First-principles data

ordered Mo₀.₂₅W₀.₇₅Pt₂ (C2/m, #12)
functional: TM
remark: doubtful: it includes the strain energy of another functional's geometry
energy of mixing ΔE_mix (reference states: WPt₂ and MoPt₂, both in space group Immm): -0.923 meV atom⁻¹